Simulation summary

Q: What does MS2 give for MnP-type WP (+2.25% (001) biaxial strain)?
A: The average DOS within approximately ±0.2 eV of the Fermi level is 0.434 states/eV per atom.

Q: What does PET-MAD-S 1.6 (machine-learned potential) give for GaSb11 [Cm] (remark: without LO-TO splitting)?
A: The ω_max(Γ) is 159 cm-1.